formula, system, functional, remark, Gibbs free energy barrier at 25 °C (largest rise from the reactants or any preceding minimum) [kJ mol⁻¹], log10(k_Eyring/s⁻¹) per bond at 25 °C in pure water
the aqueous cleavage of the Si-N bond of Si(NH2)2F-NHSiH3 (a cluster model of silicon nitride) by water, "no further explicit waters, etchant at 1 mol/L, associative path", ωB97M-V/C-PCM//B3LYP-D4, "this method missed its lab check; probably overstates the barrier, as another protonated group would leave first; ωB97M-V's Si-N barriers are far below those from measured etch rates", 122.8, -8.7